Computed values

Q: What does r2SCAN meta-GGA give for Ni2RhSn4 (R-3m)?
A: The small-sphere absorption in water over the 400–700 nm range is 13 μm²/μm³ and the small-sphere absorption in water over the 700–1350 nm range is 6.2 μm²/μm³.

Q: What does r2SCAN meta-GGA give for Ca4GaSn3 (Pmm2)?
A: The small-sphere absorption in water over the 400–700 nm range is 13 μm²/μm³ and the small-sphere absorption in water over the 700–1350 nm range is 5.6 μm²/μm³.

Q: What does r2SCAN meta-GGA give for Hf5NbZn4 (P4/mmm)?
A: The small-sphere absorption in water over the 400–700 nm range is 13 μm²/μm³ and the small-sphere absorption in water over the 700–1350 nm range is 5.2 μm²/μm³.

Task: estimate the r2SCAN meta-GGA result for AgNiTe (F-43m).
Answer: small-sphere absorption in water over the 400–700 nm range 14 μm²/μm³ and small-sphere absorption in water over the 700–1350 nm range 13 μm²/μm³